Computed values

r2SCAN+rVV10 gives one Xe atom in amorphous GeS2 (at one cell's bottleneck, centred 1.48 Å from the nearest atom of the undisturbed glass, closest contact Xe to S 3.29 Å) (remark: not checked against measurements; a learned potential made the glass; the barrier is only a lower bound for its path; the top is approximate, as no saddle converged) a percolation barrier for permeation through the glass, measured from the free gas of 1.20 eV, an E_a for diffusion (highest transition state on the easiest route through the glass vs. the most stable site) of 1.33 eV and a zero-point contribution to the permeation barrier of 0.01 eV.
r2SCAN on HSE06 geometries predicts that Sc on Al's site next to Ti on Al's site in wurtzite AlN (P63mc) (charge 0, spin 1/2, about Cs symmetry, nucleus: Sc with 4 N at 2.03 to 2.09 Å, part of the defect, 3.12 Å from the atom with the most spin) has an atomic spin population (Voronoi partitioning) of 0.051 electrons.
ωB97M-V/SMD//B3LYP-D4 gives the aqueous cleavage of the Si-Ge bond of Si(GeH3)(OH)2-GeH3 (a cluster model of SiGe) by F⁻ (1 further explicit water, etchant at 1 mol/L, associative path) (remark: this method missed its lab check; with so few waters the separated reactants lie too high, so the etchant seems too reactive) a Gibbs free energy of the reactant complex relative to the separated reactants at 25 °C of -12.8 kJ mol⁻¹, a Gibbs free energy change at 25 °C from the separated reactants to transition state 1 (Si-F bond-forming step) of 6.3 kJ mol⁻¹, a ΔG for forming the first intermediate, an adduct, from the separate reactants at 25 °C of -20.5 kJ mol⁻¹, a relative free energy of TS2 at 25 °C (Si-Ge cleavage, separated reactants taken as zero) of -18.2 kJ mol⁻¹, a free energy of intermediate 2, with the bond cleaved and a new group on the centre, relative to the isolated reactants at 25 °C of -37.2 kJ mol⁻¹ and a Gibbs free energy of TS3 (H transfer) relative to the separated reactants at 25 °C of -19.8 kJ mol⁻¹.
hybrid DFT (HSE06) predicts that a substitutional oxygen impurity at the phosphorus site paired with a substitutional sulfur impurity at the phosphorus site in zinc blende InP (F-43m) (charge +1, spin 1/2, about Cs symmetry, nucleus: In with 4 P at 2.55 to 2.58 Å, 4.39 Å from the atom with the most spin, mean of 2 alike) (remark: this charge is never the stable one; the isotropic part lacks core polarization) has an isotropic part of the ¹¹⁵In hyperfine interaction of 105 MHz and a ¹¹⁵In anisotropic HF coupling A_aniso (A∥ = A_iso + 2A_aniso) of 4.50 MHz.
DFT (r2SCAN) predicts that a Zn atom (with a share of the trapped electrons; neighbours O at 1.98, 1.98 and 2.16 Å; nearest metal Zn at 2.51 Å; 1.51 Å from the defect) at an O vacancy (charge 0; the missing O was bonded to 1 In and 3 Zn; nearest metals Zn at 1.5 Å, Zn at 1.6 Å, Zn at 1.6 Å, In at 2.4 Å and Zn at 3.6 Å) in amorphous oxide with a metal composition of In:Ga:Zn = 1:1:4 (remark: such values missed their lab check; a learned potential made the glass) has a ⁶⁷Zn NMR quadrupolar coupling parameter C_Q of 25.7 MHz and an EFG asymmetry parameter η of 0.78.
transition-state theory with Eckart tunneling on ωB97M-V//ωB97X-D3(BJ) gives the gas-phase oxidative-addition reaction [Rh(acac)(CO)] + H2S → [RhH(acac)(SH)(CO)] (acac: acetylacetonate) (remark: this method missed its lab check on rates; in ωB97M-V at 300 °C it's limited by collisions, so only an upper bound; overstated, as the saddle lies below the reactants; may be far slower at low pressure) a log10(k_∞/cm³ molecule⁻¹ s⁻¹) at 100 °C of -9.4, a log10(k_∞/cm³ molecule⁻¹ s⁻¹) at 200 °C of -9.3, a log10(k_∞/cm³ molecule⁻¹ s⁻¹) at 300 °C of -9.3 and a log10(k_∞/cm³ molecule⁻¹ s⁻¹) at 400 °C of -9.3.
PBE0-D3(BJ)//ωB97X-D3(BJ) gives the gas-phase ligand exchange Ti(CH3)2Cp2 + SiH3N(CH3)2 → Ti(N(CH3)2)(CH3)Cp2 + SiH3CH3 (remark: not checked against measurements) a Δ_rH(298 K) of -30.1 kJ mol⁻¹.
harmonic transition-state theory on rev-vdW-DF2 gives the reaction Si2H6* + F* → SiH3SiH2* + HF* on Ru/Si-terminated CsCl-type RuSi(110) precovered with 12.3 F per nm² (0.97 nm² cell) (remark: this method missed its lab check on clean surfaces' barriers; the surface itself rearranges; the layer rearranges into a lower form than its reference; an adsorbed state may be short-lived; it may split as it lands; the layer has a lower arrangement that the search missed; may include a further rebuilding of the surface; only an estimate, as no saddle converged) a log10 of the forward rate constant in s⁻¹ at 200 °C, per site at unit coverages of -1.5, a log10 of the forward rate constant in s⁻¹ at 300 °C, per site at unit coverages of 0.6 and a log10 of the forward rate constant in s⁻¹ at 400 °C, per site at unit coverages of 2.0.
r2SCAN ΔSCF on r2SCAN+rVV10 geometries gives a C atom (bonded to H, 2 C and Hf; one of 5 alike) of intact adsorbed HfCp(NMe2)3 on surface-hydroxylated anatase TiO2(001) (4.7 OH_t/nm²) (coverage 0.78 per nm²) (remark: its lab check passed, but had no case like this; the real surface's full reconstruction is left out; at best metastable, as a reacted form is lower) a C 1s BE (vs. E_vac of the adsorbate-free surface, one-point calibration to experiment) of 290.21 eV.
hybrid DFT (HSE06) predicts that Sb_Se in a penta-PdSe2 single layer without substrate has a most stable charge state for E_F at midgap of 0.00 e, a most positive stable charge state of 0.00 e and a most negative thermodynamically stable charge of -1 e.
HSE06-D3(BJ)//r2SCAN+rVV10 predicts that the reaction N-H* + SiMe2Cl2 → N-SiMe2Cl* + HCl (first ligand exchange) on β-Si3N4(0001) with 6.0 NH2 and 6.0 NH per nm² (1.50 nm² cell) (remark: not checked against measurements) has an energy of adsorption of the unreacted species (exothermic taken as negative) of -0.53 eV.
HSE06 on r2SCAN geometries predicts that a Ga atom (bonded to 4 O at 1.83 to 1.94 Å) in amorphous Ga-Zn-O with Ga:Zn = 2:1 (defect-free, quenched sample 3) (remark: such values missed their lab check; a learned potential made the glass) has a ⁷¹Ga quadrupolar coupling constant C_Q of 21.7 MHz.
optB88-vdW//rev-vdW-DF2 gives the reaction Ni(cyclo[CCHCHCHCH])(NO)* → Ni(NO)* + cyclo[CCHCHCHCH]* on Ni/Si-terminated NiSi(010) (axes b < a < c) (remark: this method puts whole depositions too far uphill; an adsorbate's ring lies on the surface, and has nearly left its metal) a Δ_rE for separately adsorbed species of -0.03 eV.
HSE06 ΔSCF on r2SCAN+rVV10 geometries predicts that a Sn atom (in C6H18N3Sn; bonded to 3 N, and to 3 O of the surface) of the adsorbed product of the step O-H* + Sn(NMe2)4 → O-Sn(NMe2)3* + HNMe2 on hydroxyl-terminated monoclinic HfO2 (-111) (terminal OH: 2.3 nm⁻², bridging OH: 2.3 nm⁻², H2O: 2.3 nm⁻²) (coverage 0.76 per nm²) (remark: not checked against measurements; the product may have lower forms) has a core-level Sn 3d5/2 binding-energy shift relative to Sn bonded to 4 N in gaseous Sn(NMe2)4 of -0.37 eV.
rev-vdW-DF2 predicts that the surface reaction WOCl4(a) → WOCl3(a) + Cl(a) on the Si termination of tetragonal WSi2(112) in the presence of 6.4 preadsorbed Cl atoms per nm² (1.24 nm² cell) (remark: this method missed its lab check on clean surfaces' barriers; the surface itself rearranges; the layer has a lower arrangement that the search missed; may include a further rebuilding of the surface; only an estimate, as no saddle converged) has an E_a from the adsorbed reactant of 0.70 eV.
r2SCAN-D4/SMD//B3LYP-D4 gives the aqueous cleavage of the Si-O bond of Si(CH2SiH3)(OH)2-OSiH3 (a cluster model of a low-k film or a silane's monolayer) by water (helped by H3PO4) (3 further explicit waters, etchant at 1 mol/L, associative path) (remark: this method missed its lab check) a Δ‡G at 25 °C (greatest increase from the reactants or any preceding local minimum) of 90.8 kJ mol⁻¹ and a log10 of the pseudo-first-order Eyring rate constant per bond in s⁻¹ at 25 °C and 1 mol/L etchant of -3.1.
HSE06 on r2SCAN geometries gives an O atom (bonded to 1 In and 2 Ga at 1.85 to 2.17 Å) in amorphous oxide with a metal composition of In:Ga:Zn = 1:3:2 (defect-free, quenched sample 6) (remark: such values missed their lab check; a learned potential made the glass) a ¹⁷O QCC (C_Q) of 5.08 MHz.
rev-vdW-DF2 gives Si3H8 coadsorbed with a pre-existing Cp adlayer (1.9 per nm²) on Co/Si-terminated CoSi(100) (1.56 nm² cell) (remark: an adsorbate has partly split; an adsorbed state may be short-lived; it may split as it lands) a net adsorbate charge (Bader partitioning of the electron density) of -0.13 e, a change in work function due to adsorption of 0.12 eV and an upper end of the adsorbate's harmonic vibrational spectrum of 2117 cm⁻¹.
DFT (r2SCAN) predicts that Mg on Zn's site next to interstitial F in InGaZnO4 (P2/m) (with its cations ordered, net spin 2 μB at charge +1 and 1 μB at charge 0, in a metastable form at charge 0) (remark: the same atoms are lower as another defect; the spin is unsure; one charge would lose its carrier to a band; such energies were too low in their lab check) has a vertical transition energy for radiative electron capture, initial charge state +1 of 1.57 eV and a vertical excitation energy from the VBM to the defect level, initial charge state +1 of 0.22 eV.
DFT (r2SCAN) predicts that an O atom (bonded to 2 In and 1 Ga at 1.98 to 2.16 Å) in amorphous In-Ga oxide (In:Ga = 2:1) (defect-free, quenched sample 4) (remark: such values missed their lab check; a learned potential made the glass) has a ¹⁷O QCC (C_Q) of 4.47 MHz and an EFG asymmetry parameter η of 0.77.
PBEsol ΔSCF on r2SCAN+rVV10 geometries gives a surface Y atom (bonded to 5 O, and to Br of the adsorbate; 0.9 Å below the adsorbate-free surface's top heavy atom; one of 3 alike) beside reacted HBr (split into Br (on Y) and H (on O)) on adsorbate-free Y2O3(111) in the bixbyite structure (coverage 0.52 per nm²) (remark: its lab check passed, but had no case like this; other products may be lower; less sure for a transition metal in a compound) an Y 3d5/2 CLS relative to the substrate component of 0.26 eV.
optB88-vdW//rev-vdW-DF2 gives cleavage of hydrogen from surface-bound CH3N(CH3)CH2CH2NCH3, with CH3N(CH3)CH2CHNCH3 and H both staying adsorbed, on Ni2Al3(10-11) terminated by aluminum (remark: not checked against measurements) a Δ_rE for separately adsorbed species of -0.31 eV.
DD-r2SCAN gives a substitutional aluminum impurity at the silicon site paired with a hydrogen interstitial defect in zircon (O4SiZr) (in its lowest form at each charge) (remark: the supercell may bias an open shell's anisotropy; not checked against measurements) a lowest principal value of the elastic dipole tensor for q = +1, E_F = E_VBM (positive = expansive) of 6.8 eV, a second-largest principal value of the elastic dipole tensor P_ij at q = +1 with the Fermi level at the valence band edge (positive sign for expansion) of 8.5 eV and a largest principal value of the elastic dipole tensor in charge state +1 with the Fermi level at the VBM (positive for lattice expansion) of 14.3 eV.
RPBE//rev-vdW-DF2 predicts that the reaction Al(CH3)3* → Al(CH3)2* + CH3* on Al/Ni-terminated NiAl(110) precovered with 1.2 iPr-dad per nm² (1.64 nm² cell, iPr-dad: 1,4-diisopropyl-1,4-diazabutadiene) (remark: the clean surface's cell may differ in width) has a change in transition-state energy from the clean surface, with both energies relative to the gas of 0.49 eV.
r2SCAN-D4//ωB97X-D3(BJ) predicts that the reactant-side complex (gas-phase protolysis, Ta(NH2)I4 + NH3 → Ta(NH2)2I3 + HI) (singlet) (remark: not checked against measurements) has a H_rel (298 K, separated reactants as zero) of -90.1 kJ mol⁻¹.
DFT (r2SCAN) gives a fluorine interstitial defect paired with an oxygen interstitial defect in zinc blende GeSi (an ordered alloy, charge +1, Cs symmetry, atom: the defect's F, with 1 Si and 1 Ge as neighbours) an Einstein frequency along the stiffest axis (all other atoms fixed) of 576 cm⁻¹, a middle principal Einstein frequency of the atom with the rest of the lattice held fixed of 253 cm⁻¹ and a lowest vibrational wavenumber from the single-atom partial Hessian (all other atoms frozen) of 158 cm⁻¹.
DFT (PBEsol) gives Ti_Al at the Σ11 (113)[1-10] STGB in L1₂ Al3Sc (1.81 solute atoms per nm²) (remark: the functionals differ on the solute's moment) a Ti impurity moment of 0.77 Bohr magnetons.
TASK on r2SCAN geometries predicts that cubic BN (F-43m) containing 1.3×10²¹ cm⁻³ substitutional O on N sites (1.56% site fraction) (periodic array of neutral dopants, at the undoped r2SCAN lattice, no spin-orbit coupling) (remark: not checked against measurements) has a retained spectral weight (unfolded band, Fermi surface) of 70 %, a contribution of oxygen orbitals to the band on the Fermi surface (FS) of 5.5 % and a replaced-atom character of the undoped band at the Fermi surface of 0.6 %.
G0W0@ωB97X-D3(BJ)//ωB97X-D3(BJ) predicts that gaseous As(tBu)Cl2 (name: (tert-butyl)dichloroarsine) has an electron binding energy of occupied level 7, numbered downward from the highest with degenerate levels taken together of 12.8 eV, an electron binding energy of occupied level 8, numbered downward from the highest with degenerate levels taken together of 13.6 eV, an electron binding energy of occupied level 9, numbered downward from the highest with degenerate levels taken together of 13.6 eV, an electron binding energy of occupied level 10, numbered downward from the highest with degenerate levels taken together of 14.4 eV, an electron binding energy of occupied level 11, numbered downward from the highest with degenerate levels taken together of 15.6 eV and an electron binding energy of occupied level 12, numbered downward from the highest with degenerate levels taken together of 15.9 eV.
PBEsol on HSE06 geometries gives a substitutional titanium impurity at the hafnium site paired with a silicon vacancy in zircon-type HfO4Si (charge -1, spin 1/2, about C2v symmetry, nucleus: Hf with 8 O at 2.12 to 2.18 Å, 2.14 Å from the atom with the most spin) (remark: the isotropic part lacks core polarization) an A_iso(¹⁷⁷Hf) of -9.00 MHz and a dipolar ¹⁷⁷Hf hyperfine coupling constant T (A∥ = a_iso + 2T) of 0.48 MHz.
PBE0-D3(BJ)/SMD//B3LYP-D4 with no outer waters predicts that the aqueous conversion of [Ce(C5H7O2)2(H2O)4]⁺ (square antiprismatic, doublet, ligand bound by 4 carbonyl O) to [Ce(C5H7O2)2(H2O)3]⁺ (capped octahedral, doublet, ligand bound by 4 carbonyl O) (balanced by liquid water; ligand, in any protonation state: acetylacetonate) (remark: not checked against measurements) has a standard Gibbs free energy change at 25 °C of 0.4 kJ mol⁻¹.
DFT (PBEsol) predicts that a germanium interstitial defect in alpha-BeO (in the lowest form on its migration path) (remark: a rival form or path lies close; not checked against measurements) has a relaxation volume in charge state 0 of 24.7 Å³.